{"formula": "InGaZnO4 in a low-density amorphous state at 5.24 g/cm³", "case": "O atom (bonded to 1 In and 2 Ga at 1.85 to 2.18 Å), pristine structure from quench run 5", "xc": "HSE06 on r2SCAN geometries", "remark": "such values missed their lab check; a learned potential made the glass; the sign means little, as η is near 1", "NQCC C_Q for ¹⁷O [MHz]": 5.35}